Calculated properties

When the elementary step cyclo[C(CCH)CHCH(O)CHCHCH]* → cyclo[C(CC)CHCH(O)CHCHCH]* + H* on the Mo(111) surface is calculated with r2SCAN+rVV10//rev-vdW-DF2 (remark: the same calculation in rev-vdW-DF2 missed its lab check), the reaction barrier measured from the adsorbed reactant is 0.29 eV.
We ran r2SCAN+rVV10//rev-vdW-DF2 on the O-transfer step from adsorbed CH2CHCH2O to the Co(0001) surface, CH2CHCH2O* → CH2CHCH2* + O* (remark: the same calculation in rev-vdW-DF2 missed its lab check) and found that its reaction barrier measured from the adsorbed reactant is 0.58 eV.
We ran optB88-vdW//rev-vdW-DF2 on the step with initial state cyclo[C(CH3)(O)CHCHCHCH]* and final state CH3C(O)CHCHCHCH* on Ir (111) (remark: the same calculation in rev-vdW-DF2 missed its lab check) and found that its reaction barrier measured from the adsorbed reactant is 0.75 eV.
When the reaction tmm* → CH2C(CH)CH2* + H* on Ru(0001) (tmm: trimethylenemethane) is calculated with rev-vdW-DF2 (remark: this method missed its lab check), the reaction barrier measured from the adsorbed reactant is 0.77 eV.
When the splitting of cyclo[CH(SiI2)CHCHCHCH] into cyclo[CH(SiI)CHCHCHCH] and atomic iodine on silicon-terminated tetragonal MoSi2(112) (all species adsorbed) is calculated with rev-vdW-DF2 (remark: this method missed its lab check; the surface itself rearranges), the reaction barrier measured from the adsorbed reactant is 0.48 eV.
We ran RPBE//rev-vdW-DF2 on BBB(ads) → B2(ads) + B(ads) on Al-terminated Al3Ta(110) and found that its reaction barrier measured from the adsorbed reactant is 1.69 eV.
We ran RPBE//rev-vdW-DF2 on MoO(NH3)Cl* → MoO(HCl)(NH2)* on the Mo/N-terminated β-Mo2N(001) surface (remark: only an estimate, as no saddle converged) and found that its reaction barrier measured from the adsorbed reactant is 2.60 eV.
We ran rev-vdW-DF2 on the reaction Ti(N(CH3)2)* → Ti* + N(CH3)2* on Si-terminated C49-TiSi2(021) (axes a < c < b) (remark: this method missed its lab check) and found that its reaction barrier measured from the adsorbed reactant is 1.42 eV.